When a random alloy of Sc0.733Y0.267S (Fm-3m) is calculated with r2SCAN meta-GGA, the atomic volume is 18.6 A^3/atom. We ran r2SCAN+rVV10 on a random solid solution of CdGe(As0.625P0.375)2 (I-42d) and found that its atomic volume is 23.9 A^3/atom.